- bare C54-TiSi2(001), reaction [CH3O]* + Ru(tmm)(CO)3 → [CH3O]Ru(tmm)(CO)2* + CO (Ru(tmm)(CO)3 = tricarbonyl(trimethylenemethane)ruthenium) at a full inhibitor layer of trimethoxy(propyl)silane (bound by Si(nPr)(OMe)3 → SiC5H13O2* + CH3O*; 1.3 per nm²), 1.57 nm² cell: rev-vdW-DF2//r2SCAN+rVV10 (remark: not checked against measurements; other bonds change too; the by-product is still bonded; the slab has a lower form) energy change on going from the separated reactants to an intermediate that retains the by-product 0.41 eV
- atomic Cl adsorbed on fluorinated rutile GeO2(110), with 5.6 terminal F and 5.6 bridging F per nm², coverage 0.93 per nm²: HSE06-D3//r2SCAN+rVV10 (remark: not checked against measurements; depends on the slab's thickness) E_slab+ads − E_slab − E_ads,free -0.18 eV, adsorption energy relative to ½ Cl2 1.14 eV
- two-atom system of uncharged Hf and Ta in free space, lowest electronic state found, spin-unrestricted: scalar-relativistic ωB97M-V (remark: unlike r2SCAN's) N_α − N_β at R = 1.8 Å 3
- bare AlN (10-10) substrate, surface Al atom (bonded to 3 N, and to Cl of the adsorbate; level with the adsorbate-free surface's top heavy atom; Al-N 1.78 to 1.90 Å, Al-adsorbate Cl 2.35 Å; one of 2 alike) beside intact adsorbed ZrCl4, coverage 1.08 per nm²: r2SCAN ΔSCF on r2SCAN+rVV10 geometries (remark: its lab check passed, but had no case like this) XPS chemical shift of Al 2p3/2 from the substrate component 0.53 eV, initial-state contribution to the substrate-referenced aluminum 2p3/2 binding-energy shift 0.42 eV, Al 2p3/2 final-state shift vs. the substrate line 0.11 eV
- bare ruthenium(0001), reaction Ru(EtCp)(NC4H4) → Ru(EtCp)* + NC4H4* (Ru(EtCp)(NC4H4) = (ethylcyclopentadienyl)(pyrrolyl)ruthenium) at a full inhibitor layer of bis(dimethylamino)dimethylsilane (bound by SiMe2(NMe2)2 → SiC6H17N2* + ½ H2; 1.9 per nm²), 1.57 nm² cell, gas at 10 Pa: transition-state theory on optB88-vdW//r2SCAN+rVV10 (remark: not checked against measurements; from a constrained structure, not a true saddle; the inhibitors move aside, over an unknown barrier; the top may be a constrained point on the way into the layer; with estimated vibrations) log10 of the surface reaction rate constant relative to the adsorbed state, k in s⁻¹, T = 250 °C -1.4
- gas-phase reaction RuO4 + SiH(OSiH3)3 → RuO2(OSi(OSiH3)3)(OH), second reactant: a molecular model of a hydride; surface modeled: silica: ωB97X-D3(BJ) q_Hirshfeld(Ru) in the first reactant 1.07 e, d(H–Si) of the reacting bond in the second reactant 1.47 Å, Mayer bond order of the reacting H-Si bond in the second reactant 0.97
- the reaction NH3* + Br* → NH2* + HBr* on Si-terminated TaSi2(10-12): RPBE//rev-vdW-DF2 (remark: not checked against measurements) ΔE of reaction with adsorbates at infinite separation 0.77 eV
- monoclinic HfO2, Mo(i) center, net spin 1 μB at charge -3 and 0 μB at charge -4: HISS + one-dimensional multiphonon theory with HSE06 coupling (remark: one charge is never the lowest (negative U); the repulsion is overstated; such values missed their lab check badly, and real capture can be far faster) direct MPE electron capture cross section at 300 K (initial charge -3) 3.2e-24 cm²
- the reaction CHNH* → CH* + NH* on Co/Si-terminated CoSi2(110): optB88-vdW//rev-vdW-DF2 (remark: the same calculation in rev-vdW-DF2 missed its lab check) E_TS − E_IS, with the adsorbed reactant as initial state 1.03 eV
- gaseous Ni(OH)2, name: dihydroxonickel: r2SCAN-D4//ωB97X-D3(BJ) (remark: not checked against measurements) vertical IP 9.98 eV, adiabatic ionization energy 9.71 eV, vertical electron affinity 1.33 eV, adiabatic EA 1.54 eV, vertical electron detachment energy of the anion 1.76 eV
- amorphous In-Ga-Zn-O (In:Ga:Zn = 2:2:1), Ga atom (bonded to 4 O at 1.82 to 1.89 Å) (the higher in coupling of 2 such), defect-free, quenched sample 1: DFT-r2SCAN (remark: such values missed their lab check; a learned potential made the glass) C_Q (e²qQ/h) of ⁷¹Ga 9.1 MHz, quadrupole asymmetry parameter η 0.88
- zinc-blende SiGe [F-43m], P on Ge's site next to interstitial F, an ordered alloy, in its lowest form at each charge: DD-r2SCAN (remark: not checked against measurements) relaxation volume of the defect with charge 0 2.8 Å3, slope of the defect formation energy versus biaxial strain in the (001) plane (tensile positive) for charge state 0 -20 meV/%, lowest slope of formation energy vs. tensile strain among defect orientations, uniaxial stress along [110], charge 0 -10 meV/%, strain derivative of the defect formation energy for uniaxial stress along [110] (tensile strain positive), charge state 0, maximum over defect orientations -9 meV/%
- gas-phase reaction [Mg(OMe)2]2 → 2 Mg(OMe)2: r2SCAN-D4//PBE0-D3(BJ) (remark: not checked against measurements) heat of dissociation at 298 K 279.6 kJ/mol
- the gas-phase dissociative ionization e⁻ + allyl → CH2CHCH⁺ (rearranged) + H + 2 e⁻, parent molecule: allyl radical: ωB97M-V//ωB97X-D3(BJ) (remark: not checked against measurements) thermochemical reaction threshold ΔE(0 K) 11.82 eV
- (101) face of alpha-cristobalite SiO2 carrying 4.9 hydroxyls per square nanometre as single silanols, N atom (in C7H13HfN2; bonded to 2 C and Hf; accepting an H bond from O) of the adsorbed product of the step O-Hf(C5H5)(NMe2)2* + NH3 → O-Hf(C5H5)(NH2)(NMe2)* + HNMe2 (earlier: HfCp(NMe2)3 binds at O-H and loses NMe2 as HNMe2), coverage 0.61 per nm²: PBEsol ΔSCF on r2SCAN+rVV10 geometries (remark: not checked against measurements; the product may have lower forms) N 1s BE shift with respect to N attached to 2 C and one Hf in the free CpHf(NMe2)3 molecule 0.55 eV
- orthorhombic Ni2Si [Pnma, No. 62], (111)-oriented surface, outer planes as cut: Si/Ni/Ni/Ni at depths of 0.0/0.6/0.7/0.9 Å, axes: 5.0 × 3.7 × 7.0 Å: rev-vdW-DF2 (remark: not checked against measurements) surface formation energy (at mid-range chemical potentials) 2.55 J m-2, surface formation energy (Si-poor limit) 2.48 J m-2, surface formation energy (Si-rich limit) 2.62 J m-2
- the reaction C2H6* → C2H5* + H* on Si-terminated PtSi(011) (axes b < a < c): RPBE//rev-vdW-DF2 E_TS − E(gas-phase reactant) 1.53 eV
- amorphous In-Ga-Zn-O (In:Ga:Zn = 1:3:2), O atom (neighbours Zn at 1.90 Å (which has 3 O), Zn at 1.98 Å (4 O), Zn at 1.98 Å (4 O), Zn at 2.07 Å (4 O); 2.48 Å from the defect) at an O vacancy holding one H (charge +1; as H on metal; the missing O was bonded to 1 In, 1 Ga and 2 Zn; nearest metals Ga at 1.7 Å, Zn at 2.1 Å, Zn at 2.3 Å, In at 2.8 Å and Ga at 3.5 Å): HSE06 ΔSCF on r2SCAN geometries (remark: not checked against measurements; a learned potential made the glass; without the cell's charged background, about 0.2 eV higher per unit of positive charge) E_B(O 1s) − ⟨E_B(O 1s, defect-free film)⟩ -0.20 eV
- AlH2(N(CH3)2)(ads) → AlH(N(CH3)2)(ads) + H(ads) on Al3Ta(110) (Al-terminated): harmonic transition-state theory on r2SCAN+rVV10//rev-vdW-DF2 (remark: the same calculation in rev-vdW-DF2 missed its lab check on barriers) decadic logarithm of the forward rate coefficient in s⁻¹ at 200 °C 6.2, decadic logarithm of the forward rate coefficient in s⁻¹ at 300 °C 7.6, decadic logarithm of the forward rate coefficient in s⁻¹ at 400 °C 8.6, reactive sticking coefficient at 300 °C (log10) 0.0
- elementary step SiF2I2* + * → SiFI2* + F* on NbSi2(10-12) with Si termination: harmonic transition-state theory on r2SCAN+rVV10//rev-vdW-DF2 (remark: the same calculation in rev-vdW-DF2 missed its lab check on barriers; a lower path, on which other bonds change too, may exist; DFT didn't follow the whole path) decadic logarithm of the forward rate coefficient in s⁻¹ at 200 °C 4.8, decadic logarithm of the forward rate coefficient in s⁻¹ at 300 °C 6.1, decadic logarithm of the forward rate coefficient in s⁻¹ at 400 °C 7.0, log10(k_rev/s⁻¹) at 300 °C, per site at unit coverages -0.9, reactive sticking coefficient at 300 °C (log10) -6.6
- BH3* → BH2* + H* on Ir(111) already carrying 7.8 × 10¹⁴ F adatoms/cm², 1.03 nm² cell: r2SCAN+rVV10//rev-vdW-DF2 (remark: the same calculation in rev-vdW-DF2 missed its lab check on clean surfaces' barriers; any barrier to entering the layer is left out; no saddle was found on the path) highest energy on the proposed pathway, relative to the vapour-phase reactant -3.04 eV
- SeH + I⁺ + 2e⁻ channel in the electron ionization of gas-phase SeHI: B2GP-PLYP-D3(BJ)//ωB97X-D3(BJ) (remark: not checked against measurements) thermochemical reaction threshold ΔE(0 K) 11.93 eV
- gaseous ZnEt2(NHMe2), name: (dimethylamine)diethylzinc: ωB97M-V without VV10//ωB97X-D3(BJ) (remark: not checked against measurements) mean static electronic polarizability ⟨α⟩ 17.0 Å3
- vitreous GeS2, reaction Ge-S + HF → Ge-F + H-S of one molecule with one Ge-S bond, at one 2.14 Å bond picked for a low product, with the attacked Ge bonded to 3 S, and the leaving S to 2 Ge at an angle of 100° to the bond: r2SCAN+rVV10 (remark: this method missed its lab check on reaction energies; a learned potential made the glass; the molecule splits at another bond first; the attacked bond doesn't fully break) energy change on reaction, starting from the free gas and the gas-free glass (negative when favoured) -0.84 eV